DFT results

ordered Ga0.25Al0.75P [P-43m], substitutional Ge impurity at the P site (Ge_P), ordered alloy / DD-RSH-CAM (remark: this method missed its lab check on levels) / 0–0 transition energy for electron capture starting from charge state 0: 1.62 eV / lattice relaxation energy for electron capture by the 0 charge state: 0.35 eV / average phonon energy for electron capture in charge state 0: 40 meV / lower-bound Huang-Rhys factor for capture of an electron by the defect with charge 0: 8.7 / classical barrier for nonradiative electron capture in the 0 charge state: 1.17 eV / emission peak energy for radiative electron capture in charge state 0: 1.27 eV
ordered Mg0.5Zn0.5O [Pmc21], substitutional S impurity at the O site (S_O), ordered alloy structure, 2a position with a local environment of 2 Mg and 2 Zn, site–neighbour distances averaging 1.98 Å / r2SCAN with HSE06 band edges / 0–0 transition energy for electron capture starting from charge state +1: 2.99 eV / lattice relaxation energy for electron capture by the +1 charge state: 0.41 eV / average phonon energy for electron capture in charge state +1: 60 meV / lower-bound Huang-Rhys factor for capture of an electron by the defect with charge +1: 6.8 / classical barrier for nonradiative electron capture in the +1 charge state: 4.09 eV / free-to-bound emission linewidth at 300 K (electron capture in charge state +1): 0.41 eV